DFT results

Calculations on non-crystalline SnO₂-ZnO-Al₂O₃-HfO₂ (molar ratio 37.3:33.9:13:15.8) with r2SCAN+rVV10 (remark: a learned potential made the glass) yield a dens. of 6.166 g/cm^3, an E-modulus of 127 GPa, an average cation CN of 5.19, a mean nearest-neighbour bond distance of 2.002 Å and an E_form of -2.34 eV per atom. With r2SCAN+rVV10, we obtain for amorphous Sb37Ge29Te27Se7 (remark: a learned potential made the glass) a dens. of 5.705 g/cm^3, an E-modulus of 30.3 GPa, an average coordination number of 3.02, a mean nearest-neighbour bond distance of 2.731 Å and an E_form of 0.0645 eV per atom. Calculations on amorphous Si85Sr15 oxynitride with 52% N with r2SCAN+rVV10 (remark: a learned potential made the glass) yield a dens. of 3.044 g/cm^3, an E-modulus of 124 GPa, an average cation CN of 4.46, a mean nearest-neighbour bond distance of 1.934 Å and an E_form of -1.99 eV per atom. Calculations on amorphous Sb45Ge21Te26Se8 with r2SCAN+rVV10 (remark: a learned potential made the glass) yield a dens. of 5.756 g/cm^3, an E-modulus of 27.2 GPa, an average coordination number of 2.96, a mean nearest-neighbour bond distance of 2.763 Å and an E_form of 0.0557 eV per atom. With r2SCAN+rVV10, we obtain for non-crystalline SiO₂-BaO (molar ratio 63:37) (remark: a learned potential made the glass) a dens. of 3.812 g/cm^3, an E-modulus of 56.4 GPa, an average cation CN of 5.40, a mean nearest-neighbour bond distance of 2.271 Å and an E_form of -3.15 eV per atom. Calculations on amorphous Hf85Si15 oxynitride with 42% N with r2SCAN+rVV10 (remark: a learned potential made the glass) yield a dens. of 8.956 g/cm^3, an E-modulus of 152 GPa, an average cation CN of 5.68, a mean nearest-neighbour bond distance of 2.085 Å and an E_form of -2.72 eV per atom. Calculations on amorphous B35Ti33Mg32 with DFT (r2SCAN) (remark: a learned potential made the glass) yield a dens. of 3.085 g/cm^3, an average coordination number of 11.3, a mean nearest-neighbour bond distance of 2.697 Å and an E_form of -0.173 eV per atom. Calculations on non-crystalline Se₃₉Te₃₁Sb₁₇In₁₃ with r2SCAN+rVV10 (remark: a learned potential made the glass) yield a dens. of 5.467 g/cm^3, an E-modulus of 21.8 GPa, a mean nearest-neighbour bond distance of 2.744 Å and an E_form of -0.196 eV per atom. Calculations on non-crystalline Al₂O₃-HfO₂-Nb₂O₅ (molar ratio 41.8:50.7:7.5) with r2SCAN+rVV10 (remark: a learned potential made the glass) yield a dens. of 5.824 g/cm^3, an E-modulus of 144 GPa, an average cation CN of 5.37, a mean nearest-neighbour bond distance of 1.952 Å and an E_form of -3.35 eV per atom. With r2SCAN+rVV10, we obtain for non-crystalline Si₀.₆₃Al₀.₂₃Zr₀.₁₄O₁.₁₁N₀.₅₂ (remark: a learned potential made the glass) a dens. of 3.183 g/cm^3, an E-modulus of 137 GPa, an average cation CN of 4.33, a mean nearest-neighbour bond distance of 1.797 Å and an E_form of -2.43 eV per atom. With r2SCAN+rVV10, we obtain for amorphous Sb27As18Te55 (remark: a learned potential made the glass) a dens. of 5.697 g/cm^3, an E-modulus of 21.2 GPa, an average coordination number of 2.62, a mean nearest-neighbour bond distance of 2.798 Å and an E_form of 0.0490 eV per atom. Calculations on non-crystalline TiO₂/Ta₂O₅-doped HfO₂ (8.3 mol% TiO₂ and 3.6 mol% Ta₂O₅) with r2SCAN+rVV10 (remark: a learned potential made the glass) yield a dens. of 8.881 g/cm^3, an E-modulus of 146 GPa, an average cation CN of 6.24, a mean nearest-neighbour bond distance of 2.084 Å and an E_form of -3.64 eV per atom.